KBiCuBr<sub>5</sub> (space group C2/c, #15)
functional: r²SCAN+rVV10
formation energy from the elements: -0.97 eV atom⁻¹

LiIrCdH<sub>6</sub> (space group F-43m, #216)
functional: r2SCAN
n-type DOS effective mass: 2.1 m_e
N<sub>C</sub> (300 K): 7.4e+19 per cm³
energy separation to the next conduction band: 1.52 eV
hole effective mass: 0.97 m_e
m<sub>h</sub>* (DOS): 5.4 m_e
hole effective density of states (Nv) at 300 K: 3.1e+20 per cm³

Pt9In2Ga (space group P4/mmm)
functional: r2SCAN
ε<sub>2</sub> at 0.5 eV excluding the intraband (Drude) term: 29
ε<sub>2</sub> at 0.75 eV excluding the intraband (Drude) term: 27
ε<sub>2</sub> at 1 eV excluding the intraband (Drude) term: 28
ε<sub>2</sub> at 1.25 eV excluding the intraband (Drude) term: 24
ε<sub>2</sub> at 1.5 eV excluding the intraband (Drude) term: 26
ε<sub>2</sub> at 2 eV excluding the intraband (Drude) term: 40

Mg<sub>2</sub>Al<sub>3</sub>MoS<sub>8</sub> (space group R-3m, #166)
functional: r2SCAN
Néel temperature: 39 K
mean-field critical temperature: 65 K
Weiss temperature: -105 K
bandwidth of the spin-wave dispersion: 15 meV
fastest spin-wave speed: 13 km/s
slowest magnon speed: 3.5 km/s